DFT results

Crystal, Case, Functional, Remark, Overall ΔE per removed atom [eV]
β-ZrF4(100) bearing one additional ZrF4 unit, "reaction Zr* + 4 F* + 4 HCl(g) → ZrCl4(g) + 4 HF(g) at the added Zr atom (originally bonded to 6 F), periodic surface cell, 1.54 nm² in area", RPBE//r2SCAN+rVV10, r2SCAN+rVV10 missed its lab check on which materials etch, 0.76
amorphous form of AlF3, "reaction Al* + 3 F* + 2 HI(g) → Al vacancy + AlFI2(g) + 2 HF(g) at a top Al atom (originally bonded to 5 F), periodic surface cell, 1.39 nm² in area", HSE06-D3(BJ)//r2SCAN+rVV10, r2SCAN+rVV10 missed its lab check on which materials etch; one site of one small amorphous model, 4.34
β-ZrF4 (-111) facet, "reaction Zr* + 4 F* + 2 Sn(acac)2(g) → Zr vacancy + ZrF2(acac)2(g) + 2 SnF(acac)(g) at a top Zr atom (originally bonded to 6 F), periodic surface cell, 1.80 nm² in area", RPBE//r2SCAN+rVV10, r2SCAN+rVV10 missed its lab check on which materials etch, -0.30
"fluorinated α-Al2O3(0001), with 15.3 F per nm²", "reaction Al* + 3 F* + TMEDA(g) → Al vacancy + AlF3(TMEDA)(g) (TMEDA = tetramethylethylenediamine) at a top Al atom (originally bonded to 3 O and 3 F), 1.37 nm² cell", RPBE//r2SCAN+rVV10, not checked against measurements, 1.13